Computed values

CaMg$_3$O$_4$ (Cmmm) | the RPA on formation and cohesion (on r2SCAN's orbitals) | cohesive energy by the RPA: 4.95 eV per atom | formation energy by the RPA: -3.01 eV per atom
CdAsP (Pna2$_1$) | an optimally tuned hybrid with spin-orbit coupling | computed band gap: 1.89 eV
Gd$_5$Pb$_3$ (P6$_3$/mcm) | r²SCAN | volume: 30.6 Å³/atom
Nb$_5$Cu$_4$Si$_4$ (I4/m) | r²SCAN | density: 7.42 g/cm³ | energy above competing phases: -13 meV/atom | cohesive energy: 5.65 eV/atom | states at Fermi level: 0.28 per eV per atom